bilayer of GaSe-type GaInS2 (S-Ga-In-S from the bottom) midway between AbbA BaaB and AbbA CbbC stacking, stacking order: bottom → top, anions: uppercase; rev-vdW-DF2 (remark: not checked against measurements); energy referenced to the AbbA BaaB stacking configuration: 14.37 meV per unit cell; d$_{int}$ (distance between the layers' facing atomic planes): 3.154 Å; potential step ΔV (upper minus lower vacuum): -633.5 mV
bulk GaAs (F-43m) in which 3.12% of the arsenic sites are occupied by phosphorus (impurity density 6.9×10²⁰ cm⁻³), regularly spaced neutral dopants, constrained to the pristine r2SCAN cell, no SO coupling; DFT (r2SCAN) (remark: not checked against measurements); doping-induced valence band edge shift (aligned at the host cores): -0.013 eV; fraction of spectral weight preserved at the valence band edge: 100 %; projection of the VBM state onto P: 1.9 %; CBM shift upon doping, with host-core alignment: -0.003 eV; conduction-band-edge spectral weight after doping: 100 %; P contribution to the conduction band minimum: 1.8 %
fluorinated wurtzite ZnO(0001), with 5.6 bridging F per nm², recoil ejection of O from the surface, single recoil event of 8.959 eV, O knocked outward at 0° to the surface normal, starting 1.69 Å below the highest atom, 4 O-Zn bonds to the substrate, 1.08 nm² supercell at 0 K; r²SCAN molecular dynamics; potential energy change ΔV at 58.63 fs along the trajectory: 7.22 eV; potential energy change ΔV at 76.62 fs along the trajectory: 7.50 eV
zinc-blende BAs, carbon interstitial migration, path: the lowest for long-range travel, charge 0; DFT (r2SCAN) (remark: a change of spin could lower the barrier; not checked against measurements); activation barrier for hopping: 1.05 eV; migration volume (positive if pressure raises the barrier): 0.4 Å³; biaxial strain sensitivity of the activation energy for migration, (001) plane, tension positive, signed minimum over orientations: -53 meV/%; highest slope of migration energy vs. tensile biaxial strain in the (001) plane among hop orientations: 87 meV/%; (∂E$_{m}$/∂ε)_min over orientations, uniaxial stress along [110], tension positive: -99 meV/%; maximum strain derivative of the migration barrier over orientations, uniaxial stress along [110] (tensile strain positive): 64 meV/%
hydroxylated α-cristobalite SiO$_{2}$(101) with 4.9 single silanols per nm², reaction O-Zr(C5H5)(NMe2)2* + OH → O-Zr(C5H5)(NMe2)(OH)* + NMe2 (ligand's substitution by a radical; following O-H* + ZrCp(NMe2)3 → O-Zr(C5H5)(NMe2)2* + HNMe2; the grafted Zr is bonded to one O of the surface), 1.63 nm² simulation cell; HSE06-D3(BJ)//r²SCAN+rVV10 (remark: not checked against measurements); energy of the separated products relative to the separated reactants: -1.60 eV
monoclinic HfO$_{2}$, scandium–magnesium defect pair (ScHf–MgHf), charge 0, spin 1/2, about C1 symmetry, nucleus: Sc with 7 O at 2.10 to 2.28 Å, part of the defect, 2.28 Å from the atom with the most spin; DD-PBE0 on HSE06 geometries; atomic spin population (Voronoi partitioning): -0.004 electrons
h-BN (P63/mmc), B on N's site next to N on B's site, at the measured lattice, charge 0, C1 but nearly Cs symmetry; RPBE; shortest defect bond length d_B-N from a single-k-point calculation in the 96-site supercell: 1.346 Å
surface reaction ZnCl$_{2}$_ads → ZnCl_ads + Cl_ads on Ru(0001) with 15.7 × 10¹⁴ cm⁻² of preadsorbed Zn, periodic surface cell of 1.02 square nanometres; r²SCAN+rVV10//rev-vdW-DF2 (remark: the same calculation in rev-vdW-DF2 missed its lab check on clean surfaces' barriers); energy barrier for the surface reaction from the adsorbed initial state: 0.03 eV; reverse activation barrier from the separately adsorbed products: 0.24 eV; E$_{a}$,app (from the gas-phase reactant): -1.21 eV